{"formula": "titania (TiO2)", "sg": "I-4, no. 82", "case": "constrained to the GeO2 lattice", "xc": "evGW@r2SCAN", "calculated band gap Eg [eV]": 7.69, "experimental value": "unstrained TiO2 (phase not stated): band gap 3.22 eV"}
{"formula": "AgZn2GaS4", "sg": "I-42m, no. 121", "xc": "r2SCAN+D4", "mean electronic dielectric constant ε∞": 5.854, "long-wavelength index of refraction (isotropic average)": 2.420, "birefringence Δn (ne − no)": -0.021}